Q: What does DFT-PBEsol give for orthorhombic Y4Pt3Ga (Pmm2, No. 25) ((001) in-plane biaxial strain of +2%)?
A: The mean density of states in a window of roughly ±0.2 eV centred on E_F is 0.637 states/eV per atom, the E_strain is 6.570 meV per atom and the average in-plane normal stress (+ tensile, − compressive) is 2.455 GPa.

Q: What does MACE-MPA-0 (machine-learned potential) give for Ti2Co3NiAl10 (Amm2) (+1.6% uniaxial strain along [010])?
A: The volume per atom is 13.9 Å3/atom.

Q: What does WC give for hexagonal HfSiC2 (P63mc, No. 186)?
A: The E_f is -0.07 eV/atom.

Q: What does PET-OMat-S (machine-learned potential) give for tetragonal Mg4RuCu3 (P4/mmm, No. 123)?
A: The bulk modulus B_0 is 74 GPa.